Calculated properties

We ran r2SCAN+rVV10 on BaCdGeS4 [Fdd2] and found that its 5p orbital population per Ba atom (occupied states) is 6.0, its occupied Ba 5p band center relative to the valence band maximum is -11.43 eV, its 4d orbital population per Cd atom (occupied states) is 10, its occupied Cd 4d band center relative to the valence band maximum is -7.30 eV, its 4s orbital population per Ge atom (occupied states) is 1.2 and its occupied Ge 4s band center relative to the valence band maximum is -9.52 eV.
We ran DFT-r2SCAN on CuInTi4Se8 [R3m] and found that its 3d orbital population per Cu atom (occupied states) is 9.7, its occupied Cu 3d band center relative to the valence band maximum is -2.32 eV, its 5s orbital population per In atom (occupied states) is 1.0, its occupied In 5s band center relative to the valence band maximum is -6.83 eV, its 5p orbital population per In atom (occupied states) is 1.5 and its 3d orbital population per Ti atom (occupied states) is 2.7.
When GdSb2 [Cmce] is calculated with r2SCAN+rVV10, the 5p orbital population per Sb atom (occupied states) is 3.4 and the EF-referenced center of mass of the occupied Sb 5p partial DOS is -2.52 eV.
We ran DFT-r2SCAN on SrCaCuGeSi2 [Fmmm] and found that its 3p orbital population per Si atom (occupied states) is 3.5 and its EF-referenced center of mass of the occupied Si 3p partial DOS is -2.80 eV.
When kuksite (Pb3Zn3(TeO6)(PO4)2) is calculated with DFT-r2SCAN, the 3p orbital population per P atom (occupied states) is 1.0, the occupied P 3p band center relative to the valence band maximum is -4.99 eV, the 5s orbital population per Te atom (occupied states) is 0.7, the occupied Te 5s band center relative to the valence band maximum is -9.36 eV, the 5p orbital population per Te atom (occupied states) is 1.2 and the occupied Te 5p band center relative to the valence band maximum is -5.13 eV.
When orthorhombic Sc2MnNiGa4 [#38] is calculated with DFT-r2SCAN, the 4s orbital population per Ga atom (occupied states) is 1.1, the EF-referenced center of mass of the occupied Ga 4s partial DOS is -6.87 eV, the 4p orbital population per Ga atom (occupied states) is 2.5 and the EF-referenced center of mass of the occupied Ga 4p partial DOS is -3.17 eV.
When Zr3TiC2Se2 [P3m1] is calculated with DFT-r2SCAN, the 4d orbital population per Zr atom (occupied states) is 3.0, the EF-referenced center of mass of the occupied Zr 4d partial DOS is -3.46 eV, the 3d orbital population per Ti atom (occupied states) is 2.8, the EF-referenced center of mass of the occupied Ti 3d partial DOS is -2.74 eV, the 2p orbital population per C atom (occupied states) is 3.3 and the EF-referenced center of mass of the occupied C 2p partial DOS is -3.47 eV.
When hexagonal Zr2TaCu6 [#191] is calculated with DFT-r2SCAN, the 4d orbital population per Zr atom (occupied states) is 3.4, the EF-referenced center of mass of the occupied Zr 4d partial DOS is -2.14 eV, the 5d orbital population per Ta atom (occupied states) is 4.3, the EF-referenced center of mass of the occupied Ta 5d partial DOS is -2.41 eV, the 3d orbital population per Cu atom (occupied states) is 9.7 and the EF-referenced center of mass of the occupied Cu 3d partial DOS is -3.27 eV.
We ran DFT-r2SCAN on orthorhombic Y3Pt4Ge4 [#71] and found that its 4p orbital population per Ge atom (occupied states) is 3.0 and its EF-referenced center of mass of the occupied Ge 4p partial DOS is -3.63 eV.
When hexagonal K3LuGe2O7 [#194] is calculated with DFT-r2SCAN, the 3p orbital population per K atom (occupied states) is 6.0, the occupied K 3p band center relative to the valence band maximum is -11.99 eV, the 5d orbital population per Lu atom (occupied states) is 1.3, the occupied Lu 5d band center relative to the valence band maximum is -2.34 eV, the 4f orbital population per Lu atom (occupied states) is 14 and the occupied Lu 4f band center relative to the valence band maximum is -1.20 eV.
When rhombohedral Y4MgAuZn2 [#166] is calculated with DFT-r2SCAN, the 4d orbital population per Y atom (occupied states) is 2.4, the EF-referenced center of mass of the occupied Y 4d partial DOS is -1.73 eV, the 5d orbital population per Au atom (occupied states) is 9.5, the EF-referenced center of mass of the occupied Au 5d partial DOS is -5.21 eV, the 3d orbital population per Zn atom (occupied states) is 9.9 and the EF-referenced center of mass of the occupied Zn 3d partial DOS is -7.12 eV.
When orthorhombic CaCuScTe2S [#63] is calculated with DFT-r2SCAN, the 3d orbital population per Cu atom (occupied states) is 9.8, the occupied Cu 3d band center relative to the valence band maximum is -2.57 eV, the 3d orbital population per Sc atom (occupied states) is 1.7, the occupied Sc 3d band center relative to the valence band maximum is -2.88 eV, the 5s orbital population per Te atom (occupied states) is 1.8 and the occupied Te 5s band center relative to the valence band maximum is -11.27 eV.